SrCuGe (P4/nmm), Ni substituting for Cu, 1 in 8 by DFT-LDA (remark: doubtful: it includes the strain energy of another functional's geometry) → substitution energy -0.17 eV
Ni2PdCo3 (P4/mmm), (101) slab, film thickness 9.8 Å by r2SCAN meta-GGA → density of electronic states g(E) within roughly 0.2 eV on either side of the Fermi level 0.857 states/eV per atom, DOS spin polarization near EF -65.82 %, highest spin moment of any atom 2.082 Bohr magnetons
Hf3C2N (P-3m1), (10-10) slab, film thickness 11.2 Å by DFT (PBEsol) → density of electronic states g(E) within roughly 0.2 eV on either side of the Fermi level 0.413 states/eV per atom
AlAuS2 (C2/c), (001) slab, film thickness 5.8 Å by r²SCAN+SOC → calculated direct band gap 2.331 eV
ordered BiSbS1.5Te1.5, Pb_{Bi} defect in a sheet, 1 in every 4 substituted by HSE12 (remark: doubtful) → E_vac − E_CBM 5.44 eV
ordered GaTe0.5S0.5 (P63mc), nanosheet, 1-layer by HISS+SOC → calculated band gap 1.73 eV
FeRuSr4O8 (Cmmm), neutral H_{i} defect, relative to the pure elements, supercell of 28 atoms by r2SCAN meta-GGA → formation energy E_f -0.52 eV
MoReS3Te (Pm), neutral Mo interstitial, 24-atom cell by HSE06 hybrid DFT → density of electronic states g(E) within roughly 0.4 eV on either side of the Fermi level 0.334 states/eV per atom
NbTaVC3 (P3m1), neutral v_{Ta} defect (site 2 of 2), relative to the pure elements, supercell of 48 atoms by r²SCAN+rVV10+SOC → formation energy E_f 4.09 eV
Bi6Se2S4Te3 (Cm) by r²SCAN+D3(BJ) → average volume per atom 29.5 A^3/atom
Zn3Ni2PtZr3 (P-62m), (10-10) slab, film thickness 6.0 Å by r2SCAN meta-GGA → WF 3.61 eV
GaCoCr2O6 (R3), Ni_{Co} defect, 14.3% Ni substitution by HSE03 (remark: doubtful) → calculated widest band gap in the vicinity of the Fermi level 1.545 eV, calculated HOMO-LUMO gap 0.936 eV, net spin magnetization integrated over the cell 39 Bohr magnetons, highest spin moment of any atom 2.881 Bohr magnetons
PtTi2Si2 (P4/mbm) by r²SCAN+SOC (remark: doubtful: it includes the strain energy of another functional's geometry) → formation energy from the elements -0.94 eV/atom
Sn3Ti3ZrHf2 (Amm2) by MACE-MPA-0 (machine-learned potential) → transverse sound velocity vt of the polycrystalline aggregate 2.345 km s⁻¹, Debye temperature from elastic constants 285.7 K
C11b molybdenum digermanide, Au_{Ge} defect, 1 in every 18 substituted by PET-OMat-S (machine-learned potential) → substitution energy 1.57 eV
monoclinic wolframite-type cupric tungstate (P2/c), (001) slab, film thickness 7.5 Å by DFT (PBEsol) (remark: not the ground state) → magnetic moment 0.15 μB/atom
Zn5NiSc6 (Cmmm), neutral Zn_{Sc} defect (next to 1 Ni, 6 Sc and 7 Zn), relative to the pure elements, supercell of 36 atoms by r²SCAN+rVV10 (remark: doubtful: it includes the strain energy of another functional's geometry) → formation energy E_f 0.88 eV
NbTeBr3 (P2/c), neutral Nb-on-Te antisite, 40-atom cell by r²SCAN+D3(BJ) → average outward breathing displacement of the defect's nearest neighbours -0.075 Å, maximum host-atom displacement 0.790 Å
Ni3Pd2Co2 (R3m), (11-20) slab, film thickness 6.4 Å by r2SCAN meta-GGA → calculated band gap 0.00 eV
Ru2TaHf3 (P4/mmm) by r²SCAN+SOC → density of electronic states g(E) within roughly 0.4 eV on either side of the Fermi level 0.597 states/eV per atom
Y3LaN4 (Pm-3m) by PBEsol+SOC → calculated band gap 0.00 eV
Np (Pnma) by OFR2 → density of electronic states g(E) within roughly 0.2 eV on either side of the Fermi level 2.225 states/eV per atom
Rh5RuMoTa (Amm2) by r2SCAN meta-GGA → density 13.05 g/cm^3, average distance from each atom to its closest neighbor 2.690 Å, lattice parameter a 4.372 Å, cell parameter along the b axis 5.464 Å, lattice parameter c 9.509 Å, avg. distance from Rh to its 12 NNs 2.718 Å
Al3Cr2 (P4132), (110) slab, film thickness 9.1 Å by r2SCAN meta-GGA → calculated band gap 0.00 eV
2H-metallic silver, Fe_{Ag} defect, 1 in every 36 substituted by r²SCAN-L → density of electronic states g(E) within roughly 0.4 eV on either side of the Fermi level 0.370 states/eV per atom, DOS spin polarization near EF -26.80 %, highest spin moment of any atom 3.174 Bohr magnetons
AgLa2F8 (C2/m), (010) slab, film thickness 5.6 Å by r²SCAN+SOC (remark: doubtful: it includes the strain energy of another functional's geometry) → surface energy 0.48 J m-2
Zr8Al4CN3 (P-3m1) by r²SCAN+SOC → density of electronic states g(E) within roughly 0.4 eV on either side of the Fermi level 0.359 states/eV per atom
Cd2MgSSe2 (Cmc21), (100) slab, film thickness 6.3 Å by HSE03 → E_vac − E_VBM 6.62 eV
Ni2MgO5 (C2221) by DFT (PBEsol) → highest spin moment of any atom 0.712 Bohr magnetons
CaSb2O4 (C2/m), sheet, 2 layers by PET-OMAD-S+D3(BJ) (machine-learned potential) → cleavage energy Ecl 0.58 J m-2
VTe4 (P4/nbm) by HSE06+D3(BJ) → density of electronic states g(E) within roughly 0.2 eV on either side of the Fermi level 0.119 states/eV per atom, DOS spin polarization near EF 25.71 %, highest spin moment of any atom 2.001 Bohr magnetons
ZnCd5Se6 (P3m1), neutral Se_{i} defect, relative to the pure elements, supercell of 36 atoms by r2SCAN meta-GGA → formation energy E_f 0.97 eV